1. pseudobrookite-type Ga2TiO5: DFT-r2SCAN G-modulus 72 GPa, modulus of elasticity 193 GPa
2. Ca5Al2Sb6 (Pbam): an optimally tuned hybrid (PBE-based) SR exact-exchange weight from optimal tuning 31.4 %, quadratic spread of the Wannier function used to tune the functional 3.94 Å²
3. L12 ZrIr3: DFT-r2SCAN bulk modulus K 290 GPa
4. Li5NbO5 (C2/m): DFT-r2SCAN calculated density 3.24 g/cc, E_hull (compound itself excluded from the hull) 10 meV/atom, cohesion energy 5.03 eV/atom
5. NaAgS5 (P2/c): DFT-r2SCAN G-modulus 7 GPa, modulus of elasticity 18 GPa
6. Zr8Bi (Cmcm), (021) face: DFT-r2SCAN γ_surf 1.55 J/m²
7. Ag2HgGeTeSe3 (P1), (101) face: DFT-r2SCAN γ_surf 0.24 J/m²
8. Ti2Ni (Fd-3m): DFT-r2SCAN (remark: the magnetic order is undecided) max. atomic moment 0.10 μB, net magnetization 0.07 T, modulus of the electron spin polarization P(E_F) 15 %, energy of the lowest non-ferromagnetic order relative to the ferromagnetic state 1 meV per magnetic atom